Computed values

RhPtCu2 (R3m), (11-20) surface, 5.3 Å film by r²SCAN => specific surface energy 2.12 J m-2
Pd6SnTe2 (I4mm), (100) surface, 8.0 Å film by HSE06 (remark: doubtful: it includes the strain energy of another functional's geometry) => specific surface energy 0.88 J m-2
tetragonal GaGe2Bi(110) (I-42d), 4.2 Å film by r²SCAN => specific surface energy 0.67 J m-2
Zr2BN (Cmcm), (001) surface, 6.4 Å film by PBEsol => specific surface energy 2.78 J m-2